Simulation summary

| formula | case | theory | remark | quadrupole coupling C_Q of ¹⁷O [MHz] | field-gradient asymmetry η |
|---|---|---|---|---|---|
| low-density a-InGaZnO4 model with ρ = 5.53 g·cm⁻³ | O atom (bonded to 1 Ga and 2 Zn; to 1 Ga and 3 Zn without the defect; 3.40 Å from the defect) at interstitial H (charge +1; as a hydroxyl; nearest metals Zn at 2.4 Å, Zn at 2.4 Å, Zn at 2.4 Å, Ga at 2.4 Å and In at 2.7 Å) | r²SCAN | such values missed their lab check; a learned potential made the glass | 3.86 | 0.34 |